When TlOH (space group Cmc21) is calculated with HSE06+D3, the net magnetization is 0.0 μ_B/atom. When LiAlB₂O₅ (space group C2/c) is calculated with DFT-r2SCAN, the net magnetization is 0.0 μ_B/atom. When Sb₂SiS₃F₄ (space group C2) is calculated with r²SCAN+rVV10 with independent particles and HSE06's gap, where absorption reaches 1 per μm (remark: by direct transitions alone, 0.32 eV above the indirect gap), the photon energy at which the absorption coefficient reaches 1 μm⁻¹ is 3.18 eV. When the scandium ruthenium phosphide ScRuP (space group P6̄2m) (wavelength: 633, thickness: 10) is calculated with r²SCAN+rVV10, the chroma √(a*² + b*²) is 0.00, the solar absorption efficiency of a flat surface is 48 %, the T_vis (daylight, 10 nm thick film) is 23 %, the width of the photon-energy range with indefinite permittivity is 1.15 eV and the polarization contrast in reflectance at 633 nm is 18 points. We ran DFT-HSE06 on the lithium thallium selenide LiTlSe (space group P4/nmm) and found that its theoretical smallest valence-to-conduction band separation at the same k-point is 1.30 eV. When Ba₂B₃S₆Br (space group P1̄) is calculated with a fit to the RPA's screening (on r²SCAN's bands), the range-separation parameter is 1.21 Å⁻¹. We ran r²SCAN+rVV10 on Pb(N₃)Br (space group Pnma) and found that its volume per atom is 18 Å³ per atom. When CaGeO3 (space group R-3c) is calculated with a calculation of effective masses (r²SCAN on HSE06's structure, without spin-orbit coupling), the direction-averaged hole mass is 1.71 m0, the conduction-band density of states effective mass is 0.46 m0, the lightest principal electron mass is 0.36 m0, the effective electron mass mn* in the direction of largest mass is 0.52 m0, the CB to CB+1 separation ΔE at the CBM k-point is 4.07 eV and the valence-band DOS effective mass is 4.35 m0.